DFT results

1. Pd4Au2Cu5 in C2/m, no. 12: HSE03 density of states within about 0.4 eV of the Fermi level 0.258 states/eV per atom
2. double perovskite CaHe2ZrF6, neutral He monovacancy, 40-atom cell: r²SCAN mean outward shift of the defect site's first shell of neighbours -0.002 Å, largest shift of a host atom 0.002 Å
3. Ni6Co2CuIn6 in R-3, no. 148: GGA-PBEsol density of states within about 0.4 eV of the Fermi level 0.901 states/eV per atom, spin polarisation near the Fermi level -43.31 %, largest spin moment on one atom 1.791 μB, energy of mixing from Ni2CuIn2 and Ni2CoIn2 in the P-3m1 structure -2.630 meV/atom
4. ScAlN2 in Pm, neutral N vacancy (site 5 of 8), 32-atom cell, from the pure elements: PET-OMat-S (machine-learned potential) formation energy 4.11 eV
5. Ag6Al in R-3, no. 148, (0001) slab, 11.6 Å film: HISS density of states within about 0.2 eV of the Fermi level 0.292 states/eV per atom
6. ZrS2 in R-3m, no. 166: rVV10 electron effective mass 0.48 m_e
7. DyPtSb in F-43m, (110) surface, 4.6 Å film: GGA-PBEsol surface energy 1.09 J/m2
8. TiNb2Ge6 in C222, no. 21, neutral Ge monovacancy (next to 5 Ge, 4 Nb and 1 Ti), 36-atom cell, from the pure elements: GGA-PBEsol formation energy 2.28 eV
9. Sc2Pd2Ag in P4/mbm, no. 127, (100) slab, 11.0 Å film: r²SCAN+SOC (remark: doubtful) density of states within about 0.2 eV of the Fermi level 0.651 states/eV per atom
10. YScIn2N4 in P4mm, no. 99, (110) slab, 7.0 Å film: HSE electron affinity 2.70 eV
11. VCo7 in Fm-3m, no. 225, neutral vanadium-on-Co antisite defect (next to 12 Co), 32-atom cell: GGA-PBEsol (remark: doubtful) density of states within about 0.4 eV of the Fermi level 1.180 states/eV per atom, spin polarisation near the Fermi level -35.28 %, net spin moment of the cell 28.82 μB, largest spin moment on one atom 1.784 μB
12. K3H2F in Immm, no. 71, (100) slab, 7.7 Å film: HSE ionization potential 4.13 eV
13. NaCuAgPS4 in I-4, no. 82: r²SCAN electron effective mass 0.27 m_e
14. Ba8CaSe3Te6 in P31m: GGA-PBEsol formation energy -1.83 eV/atom
15. Ba2Ag in P-3m1, (10-10) surface, 12.3 Å film: r²SCAN surface energy 0.41 J/m2
16. BaRu2AsP in I4mm, neutral P interstitial, 25-atom cell: HSE density of states within about 0.4 eV of the Fermi level 0.245 states/eV per atom
17. Y2Cr2C3 in C2/m, no. 12, (010) slab, 5.0 Å film: r²SCAN mean distance to the nearest neighbour 2.035 Å, distance between the film's outermost nuclei 3.666 Å, shortest distance between two atoms 1.804 Å
18. beta-CuCNS in P63mc, no. 186, Re-on-Cu substitution, 1 in 8: HSE substitution energy 4.45 eV
19. Ca3Ni4Cu4 in I-42m, no. 121: r²SCAN lattice constant a 7.201 Å, lattice constant c 7.193 Å
20. BaPtN in P42/mmc, no. 131: AM05 density of states within about 0.4 eV of the Fermi level 0.302 states/eV per atom
21. In4AlN5 in Cm, (010) surface, 6.9 Å film: HSE mean distance to the nearest neighbour 1.991 Å, distance between the film's outermost nuclei 5.368 Å, shortest distance between two atoms 1.792 Å
22. InSiTe3 in C2/m, no. 12: rVV10 (remark: without LO-TO splitting) highest zone-center phonon 448 cm-1
23. Pt2NiZn in P4/mmm, no. 123, neutral H interstitial, 32-atom cell, from the pure elements: r²SCAN (remark: doubtful: the cells may be in different spin or electronic states, so their differences needn't come from the stated change) formation energy -0.29 eV
24. Ba2ZrRuO6 in I4/mmm, no. 139: r²SCAN density of states within about 0.4 eV of the Fermi level 0.249 states/eV per atom, spin polarisation near the Fermi level -99.53 %, largest spin moment on one atom 1.267 μB
25. MoRh4 in I4/mmm: r²SCAN elastic constant C33 440.7 GPa, elastic constant C44 177.3 GPa, Poisson's ratio (Hill average) 0.276, longitudinal speed of sound in a polycrystal 6.261 km/s, transverse speed of sound in a polycrystal 3.482 km/s, elastic Debye temperature 478.2 K
26. NiPtLi12 in P2/m, no. 10: r²SCAN density of states within about 0.4 eV of the Fermi level 0.383 states/eV per atom
27. ordered CdS0.5Te0.5 in P3m1, no. 156, neutral Te monovacancy (site 2 of 3), 36-atom cell: M06-2X calculated widest gap near the Fermi level 3.225 eV, calculated gap between filled and empty levels 3.225 eV
28. MgY3Pd2CuAl2 in Amm2, no. 38, (110) slab, 3.8 Å film: HSEsol (remark: doubtful: it includes the strain energy of another functional's geometry) surface energy 1.47 J/m2
29. NiCu2Zn3 in P4/mmm, (110) surface, 7.6 Å film: PET-OMat-S (machine-learned potential) surface energy 1.33 J/m2
30. Sr5As3 in P63/mcm, no. 193: SOGGA density of states within about 0.4 eV of the Fermi level 0.280 states/eV per atom
31. GaB2P2Sb in P3m1, (11-20) surface, 7.2 Å film: HLE16 ionization potential 6.17 eV
32. BeZnTe2, thin film exposing the (010) face, about 8 Å thick ({11-20} on the underlying hexagonal axes), with S for the outermost Te: mBEEF ionization potential 6.06 eV